First-principles data

Task: estimate the GFN1-xTB (tight binding) result for Ti3SiO8 (space group P2/m) (-1.2% biaxial strain in the (001) plane).
Answer: volume 8.8 Å³ per atom

Task: estimate the LDA result for rhombohedral Al2GaIn4P7 (space group No. 160).
Answer: hole mass (harmonic mean over directions) 0.158 m_e

Task: estimate the LDA result for Sn3PbSe2Te2 (space group I4/mmm) (-3% biaxial strain in the (001) plane).
Answer: strain normal to the (001) plane 0.247 %

Q: What does rSCAN give for tetragonal CeS6Sr2W (space group No. 123) (8 GPa) (remark: doubtful)?
A: The density of states within about 0.2 eV of the Fermi level is 0.364 states/eV per atom and the largest spin moment on one atom is 0.000 μB.

Q: What does RPBE give for In2GaAlO6 (space group R3) (at 4 GPa)?
A: The hole mass (harmonic mean over directions) is 1.990 m_e.

Q: What does PET-OMat-S (machine-learned potential) give for rhombohedral In2PSb (space group No. 166)?
A: The lowest optical phonon at the zone centre (negative if imaginary) is 60.29 cm⁻¹.

Task: estimate the SevenNet-0 (machine-learned potential) result for MgLiBi (space group F-43m).
Answer: bulk modulus 33 GPa

Task: estimate the PBE0 result for trigonal Cd5S5SeZn (space group No. 157).
Answer: calculated band gap 2.87 eV